| Crystal | Method | r_max(Si–C), adsorbate-internal bonds [Å] |
|---|---|---|
| Si(CH3)2(OC(CH3)(CHC(CH3)(O)))/Pt(111) adsorption system | rev-vdW-DF2 | 1.88 |